Computed values

According to r2SCAN with half a core hole, an O atom (neighbours Ga at 1.83 Å (which has 4 O), Zn at 1.95 Å (4 O), In at 2.06 Å (5 O); 2.53 Å from the defect) at an O vacancy (charge 0; the missing O was bonded to 1 In and 2 Zn; nearest metals Zn at 1.9 Å, In at 1.9 Å, Zn at 2.3 Å, Ga at 2.8 Å and Ga at 3.0 Å) in glassy InGaZnO₄ (broadened by 1 eV, energy scale aligned to the experimental peak of ZnO) (remark: not checked against measurements; a learned potential made the glass) has a X-ray absorption cross-section σ at O K-edge peak 1 of 3 of 0.74 Mb, an O K-edge XAS peak cross-section (peak 2 of 3) of 1.15 Mb and a photoabsorption cross-section σ at the 3rd of 3 O K-edge peaks of 0.42 Mb.